Crystal & Space group & System & Functional & Remark & Result \\
\hline
Sr3MnSi2O8 & C2/c & - & PBE+U & - & formation energy per atom -3.22 eV/atom \\
Bi$_3$SbTe$_6$ & - & isolated sheet & LDA & - & CBM depth below vacuum 4.39 eV \\
TaTiGeSi$_3$ & C222 & - & PET-OMat-S (machine-learned potential) & without LO-TO splitting & highest optical phonon frequency at Γ 392 cm⁻¹ \\
GaAl5N6 & Cm & - & PBE & - & unit-cell edge length a 11.49 Å; b-axis lattice constant 3.143 Å; lattice constant c 7.431 Å; D$_{calc}$ 3.693 g/cm^3; mean nearest-neighbour distance 1.906 Å; β angle of the conventional unit cell 104.7 ° \\